Li2MgI4 (space group P2/m) | PET-MAD-S 1.6 (machine-learned potential) | energy relative to the Cmmm ordering: 59.33 meV per atom